{"formula": "Ca2MgPd2", "sg": "Immm", "case": "r2SCAN-optimized geometry with lattice parameters a < b < c", "xc": "DFT-PBEsol", "areal ballistic conductance for transport normal to the (001) plane [×10¹⁵ S/m²]": 0.419, "areal ballistic conductance for transport normal to the (100) plane [×10¹⁵ S/m²]": 0.527, "areal ballistic conductance for transport normal to the (010) plane [×10¹⁵ S/m²]": 0.519, "areal ballistic conductance for transport normal to the (110) plane [×10¹⁵ S/m²]": 0.542, "areal ballistic conductance for transport normal to the (101) plane [×10¹⁵ S/m²]": 0.538, "areal ballistic conductance for transport normal to the (011) plane [×10¹⁵ S/m²]": 0.514}
{"formula": "HI* dissociation to H* and I* on the Al/Rh-terminated RhAl(110) surface", "xc": "RPBE//rev-vdW-DF2", "remark": "the saddle is mainly another motion than the bond's breaking", "intrinsic activation energy of the surface step, from the adsorbed reactant [eV]": 0.03, "transition-state energy referenced to the vapour-phase reactant [eV]": -0.11}
{"formula": "Al", "sg": "Fm-3m", "case": "N atoms randomly occupying interstitial sites, 12.0 defects per 100 lattice sites", "xc": "r2SCAN on PBEsol geometries", "g(EF), electronic density of states per atom at the Fermi level [states/(eV atom)]": 0.32}
{"formula": "Cl at the Rh(111)/TiN(111) coincidence interface with Ti-terminated TiN", "case": "Γ = 1/1.00 atoms/nm², 16:13 interface supercell, twisted by 13.9°, TiN lattice strained -0.4% and -0.4%", "xc": "RPBE", "remark": "the same calculation in r2SCAN missed its lab check; an idealized interface, with no sites tried inside the TiN; the conductor would break within itself first", "solute-induced change in the work of separation per solute atom in the Rice-Wang model, solute on the TiN side after fracture (negative = embrittling) [eV]": -5.67}